DFT results

- amorphous SiO2 with a surface OH density of 4.1 nm⁻², band of the antisymmetric deformation of CH3 bonded to N (2 modes per cell) at the reacting site after the step (O)2Hf(NEtMe)2* + H2O → (O)2Hf(NEtMe)(OH)* + HNEtMe (earlier: Hf(NEtMe)4 binds at O-H and loses NEtMe as HNEtMe, then the grafted group loses NEtMe as HNEtMe to another O-H), cell area 1.5 nm²: GGA-PBEsol (remark: such values missed their lab check in r2SCAN+rVV10; one small patch, and a learned potential made the glass; the product may have lower forms) harmonic wavenumber (intensity-weighted mean) 1418 cm-1
- fully OH-passivated Si(111) (one group on each first-layer atom), band of the Si-O stretch of OH bonded to Si (5 modes per cell) at the reacting site before the step O-H* + SiMe3(NMe2) → O-SiMe3* + HNMe2, cell area 1.2 nm²: GGA-PBEsol (remark: an idealized termination) harmonic wavenumber (intensity-weighted mean) 813 cm-1
- amorphous Si3N4 at surface coverages of 4.3 nm⁻² for NH2 and 4.3 nm⁻² for NH, band of the rock of NH2 bonded to Si (the lower in wavenumber of 2 such; one mode per cell) at the reacting site after the step N-H* + Hf(NMe2)4 → N-Hf(NMe2)3* + HNMe2, cell area 1.2 nm²: GGA-PBEsol (remark: such values missed their lab check in r2SCAN+rVV10; one small patch, and a learned potential made the glass; the product may have lower forms) harmonic wavenumber 818 cm-1
- zinc-blende GaP in F-43m, Mg on Ga's site next to O on P's site, charge -1, Cs symmetry, local vibrational mode: the highest of 3, shared by the defect's O and Mg: HSE06 at r²SCAN's lattice harmonic wavenumber (64-site cell, one k-point) 491 cm-1
- Ru(0001) (clean), band of the rock of CH3 bonded to N (the highest in wavenumber of 3 such; one mode per cell) at the reacting site before the step NMe2* → NMe* + CH3* (earlier: NMe2 is adsorbed alone), cell area 1.0 nm²: r²SCAN+rVV10 (remark: such values missed their lab check in r2SCAN+rVV10) harmonic wavenumber 1207 cm-1, harmonic wavenumber with D in place of H 1057 cm-1
- wurtzite zinc(II) oxide, Va(Zn)–S(O), charge 0, Cs symmetry, local vibrational mode: the 2nd highest of 4 found about its light atoms, mostly of atoms other than the defect's S, in a phonon gap: r²SCAN (remark: its lab check passed, but had no case like this) harmonic wavenumber 368 cm-1, harmonic wavenumber (³⁴S in place of ³²S at the defect's S) 367 cm-1, harmonic wavenumber (¹⁸O in place of ¹⁶O at an O 1.75 Å from the defect's S) 354 cm-1
- Al(111) (clean), band of the C-O stretch of CO bonded to Al (mixed with the C-O stretch of CO bonded to Ru; one mode per cell) at the reacting site after the step Ru(dmbd)(CO)3 → Ru(dmbd)(CO)2* + CO* (dmbd = 2,3-dimethylbutadiene), cell area 1.1 nm²: r²SCAN+rVV10 (remark: such values missed their lab check in r2SCAN+rVV10; the product may have lower forms) harmonic wavenumber 1980 cm-1, harmonic wavenumber with D in place of H 1980 cm-1
- amorphous InGaZnO4 with a surface OH density of 6.9 nm⁻², band of the rock of CH3 bonded to C (mixed with the C-C stretch of CH3 bonded to C; the 3rd highest in wavenumber of 4 such; 2 modes per cell) at the reacting site before the step O-AlMe(OiPr)* + H2O → O-Al(OH)(OiPr)* + CH4 (earlier: AlMe2(OiPr) monomer binds at O-H and loses Me as CH4), cell area 1.2 nm²: r²SCAN+rVV10 (remark: such values missed their lab check in r2SCAN+rVV10; one small patch, and a learned potential made the glass) harmonic wavenumber (intensity-weighted mean) 943 cm-1, harmonic wavenumber with D in place of H 713 cm-1
- hydroxylated m-HfO2(-111) with 2.3 terminal and 2.3 bridging OH groups per nm², band of the bend of OH bonded to two Hf (the higher in wavenumber of 2 such; one mode per cell) at the reacting site before the step O-H* + InMe3 → O-InMe2* + CH4, cell area 1.3 nm²: rev-vdW-DF2 (remark: such values missed their lab check in r2SCAN+rVV10) harmonic wavenumber 1080 cm-1
- Ir(111) (clean), band of the skeletal bend at CH bonded to two C and Ir (mixed with the rock of CH3 bonded to Pt; skeletal bend at Pt bonded to four C and three Ir; the higher in wavenumber of 2 such; one mode per cell) at the reacting site after the step Pt(MeCp)Me3 → Pt(MeCp)Me2* + Me*, cell area 1.0 nm²: rev-vdW-DF2 (remark: such values missed their lab check in r2SCAN+rVV10; other bonds also changed, which the equation doesn't show; the product may have lower forms) harmonic wavenumber 776 cm-1
- monoclinic ZrO2 in P21/c, C on O's site next to La on Zr's site, charge +3, at a 3-fold site of O, C1 symmetry, local vibrational mode: the 3rd highest of 3: HSE06 at r²SCAN's lattice (remark: its lab check passed, but had no case like this; the structure may be metastable in r2SCAN) harmonic wavenumber 872 cm-1
- clean Si0.25Ge0.75(001)-(2×1) surface, band of the Si-H stretch of SiH bonded to two Ge and Si (one mode per cell) at the reacting site after the step AsH3(g) → AsH2* + H* (at the two atoms of one dimer (bare Si and bare Si)), cell area 2.5 nm²: GGA-PBEsol (remark: the product may have lower forms) harmonic wavenumber 2092 cm-1
- Rh(111) (clean), band of the skeletal bend at N bonded to two C and two Rh (mixed with the symmetric Rh-N stretch of N bonded to two C and two Rh; rock of CH3 bonded to N; the higher in wavenumber of 2 such; one mode per cell) at the reacting site before the step NMe2* + H* → HNMe2 (earlier: HNMe2 dissociates at a bond to H), cell area 1.0 nm²: rev-vdW-DF2 (remark: such values missed their lab check in r2SCAN+rVV10) harmonic wavenumber 507 cm-1
- alpha-aluminum oxide, O(i)–Si(Al), charge +1, C1 symmetry, local vibrational mode: the highest of 2, an asymmetric O-O-Si stretch: PBEsol at r²SCAN's lattice (remark: its lab check passed, but had no case like this) harmonic wavenumber 1104 cm-1
- zincblende indium(III) phosphide in No. 216, H(i)–P(In), charge +1, C3v symmetry, local vibrational mode: the 5th highest of 9 found about its light atoms, mostly of atoms other than the defect's H and P, 2-fold degenerate: r²SCAN (remark: further local modes may be missing; may lie within the host's longitudinal optical band) harmonic wavenumber 352 cm-1
- O/W(110) (2×1), 0.5 ML in threefold hollow sites, band of the Hf-Cl stretch of Cl bonded to Hf and W (mixed with the W-O stretch of O bonded to Hf and two W; one mode per cell) at the reacting site after the step HfCl4 → HfCl3* + Cl*, cell area 1.1 nm²: r²SCAN+rVV10 (remark: such values missed their lab check in r2SCAN+rVV10; the product may have lower forms) harmonic wavenumber 308 cm-1